PBE+D3(BJ) predicts that an atomically thin sheet of tetragonal SnO (3 layers) has a cleavage energy of 0.58 J/m².

rev-vdW-DF2 gives an atomically thin sheet of Bi1 Ge1 Sb1 Te4 (R3m, rhombohedral) (1 layer) a cleavage energy of 0.38 J/m².

PET-MAD-S 1.6+D3(BJ) (machine-learned potential) predicts that an atomically thin sheet of Cd1 O4 Pb3 (P4mm, tetragonal) (1 layer) has a cleavage energy of 0.43 J/m².

PBE+D3(BJ) gives a sheet of WSSe (P-3m1) (3 layers) a cleavage energy of 0.60 J/m².

MACE-MPA-0+D3(BJ) (machine-learned potential) predicts that an atomically thin sheet of ordered Sb2S1.5Te1.5 (Cm, monoclinic) (3 layers) has a cleavage energy of 0.44 J/m².

PBE+D3(BJ) gives a sheet of CuSe (P4/nmm) (2 layers) a cleavage energy of 0.82 J/m².

PBE+D4 gives an atomically thin sheet of Sb2 Te3 (Pnma, orthorhombic) (1 layer) a cleavage energy of 0.44 J/m².

PBE+D3(BJ) gives an atomically thin sheet of 2H-TaS2 (3 layers) a cleavage energy of 0.55 J/m².

PBE+D3(BJ) gives a sheet of InOCl (Pmmn) (2 layers) a cleavage energy of 0.21 J/m².

PET-MAD-S 1.6+D3(BJ) (machine-learned potential) gives an atomically thin sheet of ordered Hf0.5Zr0.5S1.5Se0.5 (Pm, monoclinic) (1 layer) a cleavage energy of 0.34 J/m².

r2SCAN+D4 gives an atomically thin sheet of Bi2Te3-type In2Te3 (3 layers) a cleavage energy of 0.28 J/m².

PBE+D3(BJ) gives an atomically thin sheet of ordered In0.5Ga0.5Se (R3m, rhombohedral) (2 layers) a cleavage energy of 0.32 J/m².

vdW-DF-cx predicts that an atomically thin sheet of graphite (C) (P63/mmc, hexagonal) (2 layers) has a cleavage energy of 0.52 J/m².

PBE+D3(BJ) gives a sheet of CuSnO2 (P4mm) (3 layers) a cleavage energy of 0.39 J/m².

r2SCAN+D3(BJ) gives an atomically thin sheet of Hf1 Se6 Zr2 (R-3, rhombohedral) (3 layers) a cleavage energy of 0.36 J/m².

LDA gives an atomically thin sheet of Ge2 Si1 Te2 Zn1 (R3m, rhombohedral) (2 layers) a cleavage energy of 0.50 J/m².

SevenNet-l3i5+D3(BJ) (machine-learned potential) predicts that an atomically thin sheet of 1T-HfSe2 (P-3m1, trigonal) (4 layers) has a cleavage energy of 0.44 J/m².

PBE+D3(BJ) predicts that an atomically thin sheet of ordered GaTe0.5Se0.5 (R3m, rhombohedral) (3 layers) has a cleavage energy of 0.34 J/m².

LDA gives an atomically thin sheet of ordered Sn0.5Ge0.5Se2 (C2/m, monoclinic) (3 layers) a cleavage energy of 0.31 J/m².

PBE+D3(BJ) predicts that a sheet of CrMn2O6 (Cmce) (2 layers) has a cleavage energy of 0.27 J/m².

PET-OMat-S+D3(BJ) (machine-learned potential) predicts that an atomically thin sheet of ordered Sb2Se0.5Te2.5 (P2/m, monoclinic) (2 layers) has a cleavage energy of 0.40 J/m².

rev-vdW-DF2 gives an atomically thin sheet of brucite-type H2FeO2 (3 layers) (remark: doubtful) a cleavage energy of 0.54 J/m².

rev-vdW-DF2 predicts that an atomically thin sheet of r-BN (R3m, rhombohedral) (1 layer) has a cleavage energy of 0.35 J/m².

PBE+D3(BJ) predicts that an atomically thin sheet of Ni1 Se1 (P4/nmm, tetragonal) (1 layer) (remark: doubtful) has a cleavage energy of 0.79 J/m².

LDA gives a sheet of 2H-LaBr2 (P63/mmc) (4 layers) a cleavage energy of 0.15 J/m².

r2SCAN+rVV10 predicts that an atomically thin sheet of Hf1 Ta1 Te4 (P2/m, monoclinic) (1 layer) has a cleavage energy of 0.35 J/m².

PBE+D3(BJ) predicts that an atomically thin sheet of ordered Zr0.5Ti0.5SnS4 (P2, monoclinic) (2 layers) has a cleavage energy of 0.38 J/m².

PET-MAD-S 1.6+D3(BJ) (machine-learned potential) gives an atomically thin sheet of Mo1 Se1 Te1 (P-3m1, trigonal) (1 layer) a cleavage energy of 0.44 J/m².

PBE+D3(BJ) gives an atomically thin sheet of Bi1 F2 N2 Sb1 (C2/c, monoclinic) (2 layers) a cleavage energy of 0.50 J/m².

PBE+D3(BJ) predicts that an atomically thin sheet of Sn1 Te8 Ti2 Zr1 (P2/m, monoclinic) (2 layers) has a cleavage energy of 0.54 J/m².

LDA predicts that an atomically thin sheet of ordered Zr0.5Ti0.5Te2 (P2/m, monoclinic) (2 layers) has a cleavage energy of 0.43 J/m².

PET-MAD-S 1.6+D3(BJ) (machine-learned potential) predicts that an atomically thin sheet of tetradymite-type Sb2SeTe2 (1 layer) has a cleavage energy of 0.35 J/m².